r2SCAN + spin-orbit coupling run on Na2P2S6 [No. 11], hole-type charge carriers finished: S (300 K, doping 1e+18 cm⁻³) = 710 uV/K, S (300 K, doping 1e+19 cm⁻³) = 512 uV/K, S (300 K, doping 1e+20 cm⁻³) = 315 uV/K, S (300 K, doping 1e+21 cm⁻³) = 127 uV/K
HSE06 + spin-orbit coupling run on Al2GeTe [I-42d], holes finished: S (300 K, doping 1e+18 cm⁻³) = 413 uV/K, S (300 K, doping 1e+19 cm⁻³) = 241 uV/K, S (300 K, doping 1e+20 cm⁻³) = 121 uV/K, S (300 K, doping 1e+21 cm⁻³) = 45 uV/K
r2SCAN + spin-orbit coupling run on Sr2B2O5 [No. 14], free carriers (electrons) finished: S (300 K, doping 1e+18 cm⁻³) = -405 uV/K, S (300 K, doping 1e+19 cm⁻³) = -214 uV/K, S (300 K, doping 1e+20 cm⁻³) = -69 uV/K
HSE06 + spin-orbit coupling run on Be2MgP2 [No. 164], free carriers (electrons) finished: S (300 K, doping 1e+18 cm⁻³) = -404 uV/K, S (300 K, doping 1e+19 cm⁻³) = -213 uV/K, S (300 K, doping 1e+20 cm⁻³) = -69 uV/K
HSE06 + spin-orbit coupling run on In2GaAs3 [I-4m2], electrons finished: S (300 K, doping 1e+18 cm⁻³) = -109 uV/K, S (300 K, doping 1e+19 cm⁻³) = -35 uV/K
r2SCAN + spin-orbit coupling run on Y2SrS4 [No. 63], free carriers (electrons) finished: S (300 K, doping 1e+18 cm⁻³) = -442 uV/K, S (300 K, doping 1e+19 cm⁻³) = -248 uV/K, S (300 K, doping 1e+20 cm⁻³) = -89 uV/K, S (300 K, doping 1e+21 cm⁻³) = -20 uV/K
r2SCAN + spin-orbit coupling run on Ge3Se2S [No. 12], free carriers (electrons) (remark: The undoped crystal's own electrons and holes change the coefficient by 10 μV/K or more up to 10¹⁹ per cm³ at 300 K, up to 10¹⁹ at 600 K and up to 10²⁰ at 900 K, and the second set's often at heavier doping and lower temperature too. Those values, of which some even have their sign reversed, hang on the gap, and on giving electrons and holes the same relaxation time. r2SCAN can close a real gap. HSE06 gives these bands a gap of 0.15 eV) finished: S (300 K, doping 1e+18 cm⁻³) = -13 uV/K, S (300 K, doping 1e+19 cm⁻³) = -182 uV/K, S (300 K, doping 1e+20 cm⁻³) = -100 uV/K, S (300 K, doping 1e+21 cm⁻³) = -42 uV/K
r2SCAN + spin-orbit coupling run on GaBa2SbO [No. 11], free carriers (electrons) (remark: The undoped crystal's own electrons and holes change the coefficient by 10 μV/K or more up to 10¹⁸ per cm³ at 600 K and up to 10¹⁹ at 900 K, and the second set's often at heavier doping and lower temperature too. Those values hang on the gap, and on giving electrons and holes the same relaxation time. r2SCAN usually makes a gap too narrow. HSE06 gives these bands a gap of 0.51 eV) finished: S (300 K, doping 1e+18 cm⁻³) = -339 uV/K, S (300 K, doping 1e+19 cm⁻³) = -160 uV/K, S (300 K, doping 1e+20 cm⁻³) = -57 uV/K, S (300 K, doping 1e+21 cm⁻³) = -53 uV/K
HSE06 + spin-orbit coupling run on Cu6La4CaS10 [No. 2], hole-type charge carriers finished: S (300 K, doping 1e+18 cm⁻³) = 480 uV/K, S (300 K, doping 1e+19 cm⁻³) = 288 uV/K, S (300 K, doping 1e+20 cm⁻³) = 132 uV/K, S (300 K, doping 1e+21 cm⁻³) = 41 uV/K
HSE06 + spin-orbit coupling run on TaCuK2Se4 [No. 70], free carriers (electrons) finished: S (300 K, doping 1e+18 cm⁻³) = -666 uV/K, S (300 K, doping 1e+19 cm⁻³) = -468 uV/K, S (300 K, doping 1e+20 cm⁻³) = -271 uV/K, S (300 K, doping 1e+21 cm⁻³) = -88 uV/K
r2SCAN + spin-orbit coupling run on langasite-type Ga2Ba3Ge4O14, free carriers (electrons) finished: S (300 K, doping 1e+18 cm⁻³) = -368 uV/K, S (300 K, doping 1e+19 cm⁻³) = -181 uV/K, S (300 K, doping 1e+20 cm⁻³) = -53 uV/K
r2SCAN + spin-orbit coupling run on K2Si4O9 [No. 176], free carriers (electrons) finished: S (300 K, doping 1e+18 cm⁻³) = -397 uV/K, S (300 K, doping 1e+19 cm⁻³) = -206 uV/K, S (300 K, doping 1e+20 cm⁻³) = -62 uV/K
HSE06 + spin-orbit coupling run on Lu2Si2O7 [No. 96], free carriers (electrons) finished: S (300 K, doping 1e+18 cm⁻³) = -392 uV/K, S (300 K, doping 1e+19 cm⁻³) = -202 uV/K, S (300 K, doping 1e+20 cm⁻³) = -63 uV/K
r2SCAN + spin-orbit coupling run on PtF4 [No. 43], hole-type charge carriers (remark: The undoped crystal's own electrons and holes change the coefficient by 10 μV/K or more up to 10¹⁸ per cm³ at 900 K, and the second set's often at heavier doping and lower temperature too. Those values hang on the gap, and on giving electrons and holes the same relaxation time. r2SCAN usually makes a gap too narrow. HSE06 gives these bands a gap of 3.33 eV; The holes are so heavy that they may hop rather than move in bands, which the calculation assumes) finished: S (300 K, doping 1e+18 cm⁻³) = 802 uV/K, S (300 K, doping 1e+19 cm⁻³) = 604 uV/K, S (300 K, doping 1e+20 cm⁻³) = 405 uV/K, S (300 K, doping 1e+21 cm⁻³) = 204 uV/K
r2SCAN + spin-orbit coupling run on Cu2SrBaS2F2 [No. 99], hole-type charge carriers finished: S (300 K, doping 1e+18 cm⁻³) = 651 uV/K, S (300 K, doping 1e+19 cm⁻³) = 453 uV/K, S (300 K, doping 1e+20 cm⁻³) = 257 uV/K, S (300 K, doping 1e+21 cm⁻³) = 75 uV/K
r2SCAN + spin-orbit coupling run on Bi3AsSe3 [No. 11], free carriers (electrons) (remark: The undoped crystal's own electrons and holes change the coefficient by 10 μV/K or more up to 10¹⁹ per cm³ at 300 K, up to 10¹⁹ at 600 K and up to 10²⁰ at 900 K, and the second set's often at heavier doping and lower temperature too. Those values hang on the gap, and on giving electrons and holes the same relaxation time. r2SCAN usually makes a gap too narrow. HSE06 gives these bands a gap of 0.04 eV) finished: S (300 K, doping 1e+18 cm⁻³) = -69 uV/K, S (300 K, doping 1e+19 cm⁻³) = -175 uV/K, S (300 K, doping 1e+20 cm⁻³) = -71 uV/K, S (300 K, doping 1e+21 cm⁻³) = -35 uV/K
r2SCAN + spin-orbit coupling run on AlLiB14 [No. 74], hole-type charge carriers finished: S (300 K, doping 1e+18 cm⁻³) = 487 uV/K, S (300 K, doping 1e+19 cm⁻³) = 296 uV/K, S (300 K, doping 1e+20 cm⁻³) = 150 uV/K, S (300 K, doping 1e+21 cm⁻³) = 68 uV/K
HSE06 run on TbCu4In [F-43m], electrons finished: S (300 K, doping 1e+18 cm⁻³) = 9 uV/K, S (300 K, doping 1e+19 cm⁻³) = 1 uV/K, S (300 K, doping 1e+20 cm⁻³) = -35 uV/K
HSE06 + spin-orbit coupling run on ordered Ba0.5Sr0.5O [No. 166], free carriers (electrons) finished: S (300 K, doping 1e+18 cm⁻³) = -517 uV/K, S (300 K, doping 1e+19 cm⁻³) = -320 uV/K, S (300 K, doping 1e+20 cm⁻³) = -141 uV/K, S (300 K, doping 1e+21 cm⁻³) = -36 uV/K
r2SCAN + spin-orbit coupling run on BiMgSr2P [No. 36], hole-type charge carriers (remark: The undoped crystal's own electrons and holes change the coefficient by 10 μV/K or more up to 10¹⁸ per cm³ at 900 K, and the second set's often at heavier doping and lower temperature too. Those values hang on the gap, and on giving electrons and holes the same relaxation time. r2SCAN usually makes a gap too narrow. HSE06 gives these bands a gap of 0.95 eV) finished: S (300 K, doping 1e+18 cm⁻³) = 338 uV/K, S (300 K, doping 1e+19 cm⁻³) = 162 uV/K, S (300 K, doping 1e+20 cm⁻³) = 64 uV/K, S (300 K, doping 1e+21 cm⁻³) = 26 uV/K
HSE06 + spin-orbit coupling run on BZT (Ta2ZnBa3O9), free carriers (electrons) finished: S (300 K, doping 1e+18 cm⁻³) = -478 uV/K, S (300 K, doping 1e+19 cm⁻³) = -284 uV/K, S (300 K, doping 1e+20 cm⁻³) = -124 uV/K, S (300 K, doping 1e+21 cm⁻³) = -72 uV/K
HSE06 + spin-orbit coupling run on SnZrO4 [No. 65], hole-type charge carriers finished: S (300 K, doping 1e+18 cm⁻³) = 563 uV/K, S (300 K, doping 1e+19 cm⁻³) = 366 uV/K, S (300 K, doping 1e+20 cm⁻³) = 179 uV/K, S (300 K, doping 1e+21 cm⁻³) = 53 uV/K
HSE06 + spin-orbit coupling run on AsS2 [No. 4], free carriers (electrons) finished: S (300 K, doping 1e+18 cm⁻³) = -485 uV/K, S (300 K, doping 1e+19 cm⁻³) = -291 uV/K, S (300 K, doping 1e+20 cm⁻³) = -127 uV/K, S (300 K, doping 1e+21 cm⁻³) = -36 uV/K
r2SCAN + spin-orbit coupling run on ZnBe2Te3 [Cc], holes finished: S (300 K, doping 1e+18 cm⁻³) = 447 uV/K, S (300 K, doping 1e+19 cm⁻³) = 255 uV/K, S (300 K, doping 1e+20 cm⁻³) = 96 uV/K, S (300 K, doping 1e+21 cm⁻³) = 29 uV/K